A15 V3Pd in Pm-3n, (100) surface, ending in half a plane of V over V2Pd by DFT-r2SCAN -> work function Φ 4.31 eV